compound; system; method; remark; molecular adsorption energy (negative if bound) [eV]
OH-terminated amorphous Al2O3 (7.2 OH nm⁻²); "MoO2Cl2 adsorbed on a full inhibitor layer of butylamine (bound by BuNH2 + OH* → C4H10N* + H2O; 3.6 per nm²), slab cell with a surface area of 1.11 nm²"; ωB97M-V//r2SCAN+rVV10; "not checked against measurements; one patch of a glass that a learned potential made; the slab has a lower form"; -1.02
OH-terminated amorphous SiO2 (4.1 OH nm⁻²); tricarbonyl(1,3-cyclohexadiene)ruthenium adsorbed, slab cell with a surface area of 1.45 nm²; rev-vdW-DF2//r2SCAN+rVV10; "not checked against measurements; one patch of a glass that a learned potential made; the slab has a lower form"; -0.81
clean TiN(100) surface; "MoO2Cl2 adsorbed on a full inhibitor layer of acetic acid (bound by AcOH → C2H3O2* + ½ H2; 5.6 per nm²), slab cell with a surface area of 1.78 nm²"; r2SCAN+rVV10; "not checked against measurements; the adsorbed precursor is ionized, so this holds only at about one per cell"; -0.81
bare W(110) surface; "(cyclopentadienyl)tris(dimethylamido)hafnium adsorbed on a full inhibitor layer of 1,3-dimethylimidazol-2-ylidene (bound by IMe → C5H7N2* + ½ H2; 3.4 per nm²), slab cell with a surface area of 1.48 nm²"; rev-vdW-DF2//r2SCAN+rVV10; not checked against measurements; -0.71
bare Ru(0001) surface; "tricarbonyl(trimethylenemethane)ruthenium adsorbed on a full inhibitor layer of pyridine (bound by pyridine → pyridine*; 2.5 per nm²), less one molecule per cell,, slab cell with a surface area of 1.57 nm²"; rev-vdW-DF2//r2SCAN+rVV10; not checked against measurements; -2.51
Cu2O(100) with 5.6×10¹⁴ cm⁻² bridging OH (copper native oxide model); "MoCl5 adsorbed on a full inhibitor layer of acetylacetone (enol) (bound by Hacac + OH* → C5H7O2* + H2O; 2.8 per nm²), less one molecule per cell,, slab cell with a surface area of 1.43 nm²"; HSE06-D3(BJ)//r2SCAN+rVV10; not checked against measurements; -2.43
bare Mo(110); trimethoxy(phenyl)silane adsorbed, 1.12 nm² cell; RPBE//r2SCAN+rVV10; "not checked against measurements; crowded by its periodic images"; -1.16
OH-terminated amorphous TiO2 (4.1 OH nm⁻²); "tricarbonyl(trimethylenemethane)ruthenium adsorbed on a full inhibitor layer of (dimethylamino)trimethylsilane (bound by SiMe3(NMe2) + H* → SiC3H9* + C2H7N; 3.4 per nm²), less one molecule per cell,, slab cell with a surface area of 1.46 nm²"; HSE06-D3(BJ)//r2SCAN+rVV10; "not checked against measurements; one patch of a glass that a learned potential made"; -0.67
amorphous HfO2 with 6.7 OH per nm²; "H2 adsorbed on a full inhibitor layer of (dimethylamino)trimethylsilane (bound by SiMe3(NMe2) + H* → SiC3H9* + C2H7N; 2.5 per nm²), 1.19 nm² cell"; r2SCAN+rVV10; "this method missed its lab check on layers' densities and losses; one patch of a glass that a learned potential made"; -0.13
amorphous Si3N4 with 4.3 NH2 and 4.3 NH per nm², carrying the product of Ru(tmm)(CO)3 → Ru(tmm)(CO)2* + CO; H2 adsorbed, 1.16 nm² cell; optB88-vdW//r2SCAN+rVV10; "not checked against measurements; one patch of a glass that a learned potential made; the slab has a lower form"; -0.12
Si0.5Ge0.5(100)(2×1) at 1 ML Cl coverage (one Cl on each dimer atom); SiHCl3 adsorbed, slab cell with a surface area of 1.22 nm²; rev-vdW-DF2//r2SCAN+rVV10; "not checked against measurements; one random arrangement of the alloy"; -0.25
Si(100)-(2×1) with H-Si-Si-H surface dimers (one H per dimer atom); BCl3 adsorbed, slab cell with a surface area of 1.18 nm²; HSE06-D3(BJ)//r2SCAN+rVV10; not checked against measurements; -0.36
bare Cu(111) surface; "(cyclopentadienyl)tris(dimethylamido)hafnium adsorbed on a full inhibitor layer of iodoethane (bound by EtI → C2H5* + I*; 2.7 per nm²), less one molecule per cell,, slab cell with a surface area of 1.48 nm²"; r2SCAN+rVV10; not checked against measurements; -1.19
bare Co(0001) surface; "MoO2Cl2 adsorbed on a full inhibitor layer of ethanol (bound by EtOH → C2H5O* + ½ H2; 5.4 per nm²), less one molecule per cell,, slab cell with a surface area of 1.47 nm²"; optB88-vdW//r2SCAN+rVV10; "not checked against measurements; the reference layer relaxed to a lower form"; -2.04
a-WO3 with 4.1 OH/nm² (W native oxide model); "bis(ethylcyclopentadienyl)ruthenium adsorbed on a full inhibitor layer of bis(dimethylamino)dimethylsilane (bound by SiMe2(NMe2)2 + 2 H* → SiC4H13N* + C2H7N; 2.0 per nm²), less one molecule per cell,, slab cell with a surface area of 1.46 nm²"; HSE06-D3(BJ)//r2SCAN+rVV10; "not checked against measurements; one patch of a glass that a learned potential made"; -1.19
hydroxylated monoclinic ZrO2(-111) facet bearing 4.5 bridging OH groups per square nanometer; bis(cyclopentadienyl)dimethylhafnium adsorbed, slab cell with a surface area of 1.33 nm²; rev-vdW-DF2//r2SCAN+rVV10; "not checked against measurements; includes a rearrangement of the surface"; -0.90